{"formula": "alpha-cristobalite SiO₂ (101) surface, single silanol coverage 4.9 /nm²", "case": "reaction O-H* + Hf(OEt)4 → O-Hf(OEt)3* + EtOH (first ligand exchange), 1.63 nm² slab cell", "xc": "r²SCAN+rVV10", "d(Hf-O) of the new bond, product [Å]": 1.98}